Computed values

Within transition-state theory on optB88-vdW//r2SCAN+rVV10, the reaction O-H* + HfCpCl3 → O-Hf(C5H5)Cl2* + HCl (HfCpCl3 = trichloro(cyclopentadienyl)hafnium) on methylated amorphous SiO2 as a model for SiOCH, with 2.8 Si–CH3 nm⁻² and 1.4 OH nm⁻² (A = 1.45 nm², P = 10 Pa) (remark: r2SCAN+rVV10 missed its lab check on sticking probabilities; one patch of a glass that a learned potential made; the slab may have a lower form) is found to have an activation energy for reaction out of the adsorbed state from the Arrhenius equation at 250 °C of 0.29 eV, a log10 of the forward rate constant from the adsorbed state (s⁻¹) at 250 °C of 10.0, a log10 of the rate constant of the reverse reaction in s⁻¹ at 250 °C of 8.7 and a log10 of the reaction probability at 250 °C of -1.3.
The reaction Ru(tmm)(CO)3 → C7H5O3Ru* + H* (by C-H scission; Ru(tmm)(CO)3 = tricarbonyl(trimethylenemethane)ruthenium) at a full inhibitor layer of trimethylamine (bound by NMe3 → C3H8N* + ½ H2; 3.2 per nm²), less one molecule per cell, on Ru(0001) (clean surface) (A = 1.57 nm², P = 10 Pa) was studied in transition-state theory on r2SCAN+rVV10 (remark: not checked against measurements; from a constrained structure, not a true saddle; other bonds change too; the rate leaves out the wait in a deeper state, so may be far too fast; the top may be a constrained point on the way into the layer; with estimated vibrations), where its activation energy for reaction out of the adsorbed state from the Arrhenius equation at 250 °C equals 0.32 eV, its log10 of the prefactor of the reaction from the adsorbed state in s⁻¹ at 250 °C equals 12.8, its log10 of the forward rate constant from the adsorbed state (s⁻¹) at 250 °C equals 9.8, its log10 of the rate constant of the reverse reaction in s⁻¹ at 250 °C equals -19.8 and its log10 of the reaction probability at 250 °C equals -1.0.
Within transition-state theory on optB88-vdW//r2SCAN+rVV10, the reaction TiCl4 → TiCl3* + Cl* at a full inhibitor layer of acetic acid (bound by AcOH → C2H3O2* + ½ H2; 5.6 per nm²), less one molecule per cell, on pristine TiN(100) (A = 1.78 nm², P = 10 Pa) (remark: not checked against measurements; from a constrained structure, not a true saddle; with estimated vibrations) is found to have an activation energy for reaction out of the adsorbed state from the Arrhenius equation at 250 °C of 0.56 eV, a log10 of the forward rate constant from the adsorbed state (s⁻¹) at 250 °C of 7.7, a log10 of the rate constant of the reverse reaction in s⁻¹ at 250 °C of 11.3 and a log10(forward TOF / s⁻¹) at 250 °C, without the back reaction of 4.2.
Within transition-state theory on r2SCAN+rVV10, the reaction RuO4 → RuO3* + O* at a full inhibitor layer of pyrrole (bound by pyrrole → C4H4N* + ½ H2; 4.0 per nm²) on Cu(111) (clean surface) (A = 1.48 nm², P = 10 Pa) (remark: not checked against measurements; the inhibitors move aside, over an unknown barrier; with estimated vibrations) is found to have an activation energy for reaction out of the adsorbed state from the Arrhenius equation at 250 °C of 1.12 eV, a log10 of the prefactor of the reaction from the adsorbed state in s⁻¹ at 250 °C of 13.2, a log10 of the forward rate constant from the adsorbed state (s⁻¹) at 250 °C of 2.4, a log10 of the rate constant of the reverse reaction in s⁻¹ at 250 °C of 7.6 and a log10(forward TOF / s⁻¹) at 250 °C, without the back reaction of 2.4.
The reaction Mo(CO)6 → Mo(CO)5* + CO* at a full inhibitor layer of trimethylamine (bound by NMe3 → C3H8N* + ½ H2; 3.3 per nm²) on Mo(110) (clean surface) (A = 1.54 nm², P = 10 Pa) was studied in transition-state theory on optB88-vdW//r2SCAN+rVV10 (remark: not checked against measurements; from a constrained structure, not a true saddle; the rate leaves out the wait in a deeper state, so may be far too fast; the top may be a constrained point on the way into the layer; with estimated vibrations), where its activation energy for reaction out of the adsorbed state from the Arrhenius equation at 250 °C equals 0.43 eV, its log10 of the forward rate constant from the adsorbed state (s⁻¹) at 250 °C equals 6.6, its log10 of the rate constant of the reverse reaction in s⁻¹ at 250 °C equals -4.6 and its log10 of the reaction probability at 250 °C equals -4.4.
Within transition-state theory on rev-vdW-DF2//r2SCAN+rVV10, the reaction Hf(OtBu)4 → C16H35HfO4* + H* (by C-H scission; Hf(OtBu)4 = tetrakis(tert-butoxo)hafnium) at a full inhibitor layer of pyridine (bound by pyridine → C5H4N* + ½ H2; 4.7 per nm²) on W(110) (clean surface) (A = 1.48 nm², P = 10 Pa) (remark: not checked against measurements; the inhibitors move aside, over an unknown barrier; with estimated vibrations) is found to have an activation energy for reaction out of the adsorbed state from the Arrhenius equation at 250 °C of 2.90 eV, a log10 of the forward rate constant from the adsorbed state (s⁻¹) at 250 °C of -18.2, a log10 of the rate constant of the reverse reaction in s⁻¹ at 250 °C of 10.1 and a log10 of the reaction probability at 250 °C of -32.5.
Within transition-state theory on rev-vdW-DF2//r2SCAN+rVV10, the reaction C6H5S* + H2 → PhSH + H* at a full inhibitor layer of benzenethiol (bound by PhSH + NH2* → C6H5S* + NH3; 3.4 per nm²) on amorphous Si3N4 with 4.3 NH2 and 4.3 NH per nm² (1.16 nm² cell, gas at 10 Pa) (remark: r2SCAN+rVV10 missed its lab check on layers' densities and losses; its edge-sharing tetrahedra may be unusually reactive; one patch of a glass that a learned potential made; the slab has a lower form) is found to have an activation energy for reaction out of the adsorbed state from the Arrhenius equation at 250 °C of 2.08 eV, a log10 of the forward rate constant from the adsorbed state (s⁻¹) at 250 °C of -9.6, a log10 of the rate constant of the reverse reaction in s⁻¹ at 250 °C of -4.4, an Arrhenius activation energy for product desorption into the gas phase at 250 °C of 0.58 eV, a base-10 logarithm of the product desorption rate constant in s⁻¹ at 250 °C of 11.2 and a log10 of the reaction probability at 250 °C of -22.4.
Within transition-state theory on rev-vdW-DF2//r2SCAN+rVV10, the reaction O-H* + Ru(EtCp)(NC4H4) → O-Ru(EtCp)* + pyrrole (Ru(EtCp)(NC4H4) = (ethylcyclopentadienyl)(pyrrolyl)ruthenium) on amorphous HfO2 surface with an OH density of 6.7 nm⁻² (A = 1.19 nm², P = 10 Pa) (remark: this method missed its lab check on sticking probabilities; one patch of a glass that a learned potential made) is found to have an activation energy for reaction out of the adsorbed state from the Arrhenius equation at 250 °C of 1.52 eV, a log10 of the forward rate constant from the adsorbed state (s⁻¹) at 250 °C of -2.3, a log10 of the rate constant of the reverse reaction in s⁻¹ at 250 °C of 12.4 and a log10 of the reaction probability at 250 °C of -7.1.
The reaction OH* + PhPO3H2 → C6H6O3P* + H2O (PhPO3H2 = phenylphosphonic acid) on amorphous Al2O3 surface with an OH density of 7.2 nm⁻² (A = 1.11 nm², P = 10 Pa) was studied in transition-state theory on r2SCAN+rVV10 (remark: this method missed its lab check on sticking probabilities; includes a surface proton's move; one patch of a glass that a learned potential made; the slab has a lower form; with estimated vibrations), where its activation energy for reaction out of the adsorbed state from the Arrhenius equation at 250 °C equals 0.57 eV, its log10 of the prefactor of the reaction from the adsorbed state in s⁻¹ at 250 °C equals 14.3 and its log10 of the forward rate constant from the adsorbed state (s⁻¹) at 250 °C equals 8.8.
Within transition-state theory on optB88-vdW//r2SCAN+rVV10, the reaction C4H12NOSi* + H2O → C4H13NOSi + OH* at a full inhibitor layer of bis(dimethylamino)dimethylsilane (bound by SiMe2(NMe2)2 + H* → SiC4H12N* + C2H7N; 2.0 per nm²) on amorphous TiO2 surface with an OH density of 4.1 nm⁻² (A = 1.46 nm², P = 10 Pa) (remark: r2SCAN+rVV10 missed its lab check on layers' densities and losses; a higher saddle may lie on the way; one patch of a glass that a learned potential made) is found to have an activation energy for reaction out of the adsorbed state from the Arrhenius equation at 250 °C of 1.02 eV, a log10 of the forward rate constant from the adsorbed state (s⁻¹) at 250 °C of 2.4, a log10 of the rate constant of the reverse reaction in s⁻¹ at 250 °C of 4.8 and a log10 of the reaction probability at 250 °C of -9.0.